DFT results

gamma-manganese oxyhydroxide in P21/c | r2SCAN+U | energy of formation: -1.67 eV/atom; vs measured: formation enthalpy -577 kJ/mol (monoclinic, 298 K)
tetragonal LaRh2SnSi in P4/nmm | r2SCAN | shear modulus: 48 GPa | Young's modulus: 129 GPa
hexagonal HfMn6GaGe5 in P6mm | r2SCAN | volume: 14.1 Å³/atom
monoclinic Cs2SrMgBi2 in P21/m | HSE06 | theoretical band gap: 1.19 eV
tetragonal Na2SO4 (sodium sulfate) in I-42m | PBE | net moment: 0.00 μB/atom
NaLi2AsO4 in I-42m | DD-r2SCANH with spin-orbit coupling | excess of the least direct gap over the band gap by DD-r2SCANH: 0.15 eV
monoclinic Ca2ThTe4 in C2/m | r2SCAN+rVV10 | theoretical least direct gap: 1.28 eV
tetragonal PbF3 in P42/mcm | r2SCAN | volume: 15.9 Å³/atom